Computed values

Q: What does r2SCAN meta-GGA give for PtIn (P6₃/mmc)?
A: The Young's modulus is 91 GPa.

Q: What does r2SCAN+rVV10 give for Ga₂AlN₃ (Cmc2₁)?
A: The Young's modulus is 300 GPa.